ωB97M-V//ωB97X-D3(BJ) gives the gas-phase dissociation Ge(OH)(iPr-amd)⁻ (rearranged) → Ge(iPr-amd) + OH⁻ (iPr-amd: N,N'-diisopropylacetamidinato) (remark: not checked against measurements; the ion is at best metastable; a dipole-bound anion wouldn't show in this basis) a dissociation energy at 0 K of 2.41 eV. PBEsol on HSE06 geometries predicts that a defect pair of N at the O position and Si at the Al position (N_O–Si_Al) in sapphire (Al2O3) (defect charge +1, electron spin 1/2, point symmetry ~C1) has a summed spin population Σρ(Al) of 0.03 electrons, a summed spin population Σρ(N) of 0.73 electrons, a summed spin population Σρ(O) of 0.24 electrons and a summed spin population Σρ(Si) of 0.00 electrons.